Calculations on the V_Ca^{×} defect (site 2 of 2) in rhombohedral Ca2IrB (#160) (28-atom host supercell) with DFT-r2SCAN yield a density of states within about 0.4 eV of the Fermi level of 0.548 states/eV per atom. With DFT-HSE06, we obtain for Li substituting for Mg in CaMg2Pt (Pnma) (1 in 16) a density of states within about 0.4 eV of the Fermi level of 0.415 states/eV per atom. Calculations on hcp In with vdW-DF2 yield a density of states within about 0.4 eV of the Fermi level of 0.477 states/eV per atom. With DFT-PBEsol, we obtain for the Ga_Ti^{×} defect in cubic TiMnCoGa (#216) (32-atom host supercell) a density of states within about 0.4 eV of the Fermi level of 0.973 states/eV per atom, a spin polarisation near the Fermi level of -42.66 %, a net spin moment of the cell of 8.282 μB and a largest spin moment on one atom of 1.855 μB. Calculations on triclinic CuAg3Ge2S6 (#1) with DFT-PBEsol yield a density of states within about 0.4 eV of the Fermi level of 0.147 states/eV per atom and an energy of mixing from Cu2GeS3 and Ag2GeS3 in the Imm2 structure of 4.817 meV/atom. With DFT-PBEsol, we obtain for the V_Hf^{×} defect (site 1 of 2) in orthorhombic TiHf2NbO8 (#35) (24-atom host supercell) a density of states within about 0.4 eV of the Fermi level of 0.335 states/eV per atom, a spin polarisation near the Fermi level of -22.21 %, a net spin moment of the cell of 1.638 μB and a largest spin moment on one atom of 0.555 μB. Calculations on a neutral Fe vacancy (site 3 of 4) in Hf3Fe8Ga (Cm) (36-atom cell) with MS1 yield a density of states within about 0.4 eV of the Fermi level of 0.741 states/eV per atom, a spin polarisation near the Fermi level of -16.88 %, a net spin moment of the cell of 40.88 μB and a largest spin moment on one atom of 2.281 μB. With vdW-DF-cx, we obtain for the V_Fe^{×} defect (site 4 of 4) in cubic Fe15Si (#221) (32-atom host supercell) a density of states within about 0.4 eV of the Fermi level of 0.983 states/eV per atom, a spin polarisation near the Fermi level of -0.50 %, a net spin moment of the cell of 66 μB and a largest spin moment on one atom of 2.612 μB.